First-principles data

r2SCAN+rVV10 gives the band of the Mo-O stretch of O bonded to Mo and Si (mixed with the skeletal bend at Si bonded to O and three Si; one mode per cell) at the reacting site after the step MoO2Cl2 → MoO2Cl* + Cl* on bare buckled-dimer Si(100)-p(2×2) surface (lateral cell size 1.2 nm²) (remark: the product may have lower forms) a harmonic vibrational frequency of 598 1/cm.

rev-vdW-DF2 gives the band of the Si-O stretch of O bonded to Hf and Si (mixed with the Hf-O stretch of O bonded to Hf and Si; one mode per cell) at the reacting site after the step Hf-O-H* + HfCl4 → Hf-O-HfCl3* + HCl (earlier: HfCl4 binds at O-H and loses Cl as HCl, then H2O replaces the grafted group's Cl with OH, releasing HCl (three times)) on α-cristobalite SiO2(101) with 4.9 single silanols per nm² (1.6 nm² cell) (remark: such values missed their lab check in r2SCAN+rVV10; the product may have lower forms) a harmonic vibrational frequency of 997 1/cm.